Zn2GaTaN4 (I-4), (100) surface
functional: DFT (r2SCAN)
surface energy σ: 2.44 J/m^2

LaIr3B2 (10-11) surface (P6/mmm)
functional: DFT (r2SCAN)
electron work function: 3.49 eV

AlBN2 (I-42d), (102) surface
functional: DFT (r2SCAN)
ionization energy: 5.72 eV

Ac2Cu2O5 (Pbam)
functional: Boltzmann equation in r²SCAN+U
off-diagonal share of the phonon thermal conductivity at 300 K in an r2SCAN+U BTE calculation: 27.34 %
mean phonon Γ/ω (r2SCAN+U, 300 K): 5.1 %

ZnGeN2 (I-42d), temperature: 300, grain: 20
functional: Boltzmann equation in r²SCAN
directionally averaged lattice thermal conductivity κL at 300 K from the r2SCAN phonon BTE: 64.12 W m-1 K-1
lattice contribution to the thermal conductivity along the least conducting axis at 300 K, calculated by solving the BTE with the r²SCAN functional: 61.54 W m-1 K-1
κph anisotropy ratio (max/min, 300 K, r2SCAN-BTE): 1.13
mean relative spectral width of the phonon modes at 300 K from Boltzmann transport theory at the r²SCAN level: 0.65 %
fraction of the phonon thermal conductivity carried by interband tunneling at 300 K (r2SCAN BTE): 0.51 %
average lattice thermal conductivity at 300 K for a grain size of 20 nm (r2SCAN): 8.2 W m-1 K-1

PbC2N2H7I2Br (P1)
functional: optB86b-vdW
calculated bandgap: 1.86 eV

IrTaO4 (110) surface (P-421m)
functional: DFT (r2SCAN)
surface energy σ: 1.37 J/m^2

Rh2InP (111) surface (Pmmn)
functional: DFT (r2SCAN)
electron work function: 4.33 eV